First-principles data

Q: What does HSE06 give for one added water molecule (whole or as two hydroxyls) in amorphous Ga-Zn oxide (Ga:Zn = 1:2) (at a site beside a void where it rests at charge 0 as two hydroxyls, with O bonded to Ga at 1.92 Å, Zn at 2.00 Å, Zn at 2.19 Å, and O bonded to Ga at 1.86 Å, Zn at 1.95 Å) (remark: a learned potential made the glass; not checked against measurements, and a related check on crystals missed; one site in one model)?
A: The energy as two hydroxyls less that as the whole molecule is -0.24 eV.